DFT results

Q: What does r2SCAN+rVV10 give for CuAgI2 (I-42d, No. 122)?
A: The average volume per atom is 30.4 A^3/atom.

Q: What does r2SCAN give for MoMnLiO4F (C2/c, No. 15)?
A: The mass density is 3.79 g/cm3, the energy relative to competing phases is 86 meV atom⁻¹ and the E_coh per atom is 5.16 eV atom⁻¹.

Q: What does r2SCAN give for CaScCF (P63mc)?
A: The mass density is 2.99 g/cm3 and the E_coh per atom is 5.44 eV atom⁻¹.

Q: What does r2SCAN+U give for NbV2O6 (P21/c)?
A: The theoretical Eg is 0.45 eV.

Task: estimate the the RPA on formation and cohesion (on r2SCAN's orbitals) result for Cs2C2 (P-62m, No. 189).
Answer: RPA-calculated E_form 0.09 eV atom⁻¹

Q: What does r2SCAN give for Sn3In2Si2 (Cmcm, No. 63)?
A: The average volume per atom is 25.0 A^3/atom.

Q: What does r2SCAN+rVV10 give for GaMgAt5 (I-4, No. 82)?
A: The average volume per atom is 40.4 A^3/atom.

Task: estimate the r2SCAN result for ZnSrSb3 (P4/nmm, No. 129).
Answer: ΔEf -0.36 eV atom⁻¹

Q: What does r2SCAN+rVV10 give for Cu2PtP2 (Pc, No. 7)?
A: The ΔEf is -0.40 eV atom⁻¹.

Task: estimate the r2SCAN+U result for Li2FeF4 (C2/m).
Answer: compression modulus 45 GPa

Q: What does r2SCAN+rVV10 give for CuSeS3 (P21, No. 4)?
A: The mass density is 3.78 g/cm3, the energy relative to competing phases is 174 meV atom⁻¹, the E_coh per atom is 3.17 eV atom⁻¹ and the density of states at the Fermi energy is 0.23 per eV per atom.

Task: estimate the r2SCAN result for SnCuCaS2 (Pm, No. 6).
Answer: ΔEf -1.14 eV atom⁻¹